Computed values

DD-RSH-CAM run on Zn2SnO4 (P4122), Cu on Zn's site, on the 4a site with 6 O neighbours at a mean 2.13 Å (remark: this charge state isn't settled) finished: shortest Cu–O bond length, q = +1 = 1.96 Å, Cu off-site displacement, q = +1 = 0.09 Å, shortest Cu–O bond length, q = 0 = 2.02 Å, Cu off-site displacement, q = 0 = 0.05 Å
DD-RSH-CAM run on MgAl2O4 spinel (Fd-3m), Cu on Al's site finished: shortest Cu–O bond length, q = -1 = 2.02 Å, Cu off-site displacement, q = -1 = 0.00 Å, shortest Cu–O bond length, q = -2 = 2.18 Å, Cu off-site displacement, q = -2 = 0.04 Å
r2SCAN meta-GGA run on rutile SnO2 (P42/mnm), interstitial Cu (remark: this charge state isn't settled) finished: shortest Cu–O bond length, q = +3 = 1.88 Å
HSE06 hybrid DFT run on C-type Y2O3, Cu-on-Y substitution, 8a site, CN = 6 (O), d_avg = 2.28 Å finished: shortest Cu–O bond length, q = -1 = 2.12 Å, Cu off-site displacement, q = -1 = 0.00 Å, shortest Cu–O bond length, q = -2 = 1.88 Å, Cu off-site displacement, q = -2 = 1.12 Å